Q: What does r2SCAN+rVV10 give for a top Ti atom (originally bonded to 4 O and 2 F) carrying 3 Me2amd (the surface has 3 F fewer; Me2amd = N,N'-dimethylacetamidinate) on anatase TiO2(101) covered with 10.3 F per nm² (surface area of 1.16 nm² per cell) (remark: a state may be metastable; crowded by its periodic images)?
A: The net Bader charge on the Ti atom is 2.21 e, the total ligand charge by Bader partitioning is -1.18 e, the outward shift of the Ti atom is 2.44 Å, the smallest bond length linking the titanium atom to the surface is 2.06 Å and the number of bonds anchoring the titanium atom to the surface that remain is 1.

Task: estimate the r²SCAN result for Ti incorporated on the In sublattice (Ti_In) in ordered In0.25Al0.75P in P-43m, No. 215 (alloy with ordered site occupancies).
Answer: net atomic charge of Ti from Bader analysis, defect charge state +1 1.66 e, net atomic charge of Ti from Bader analysis, defect charge state 0 1.54 e and net atomic charge of Ti from Bader analysis, defect charge state -1 1.33 e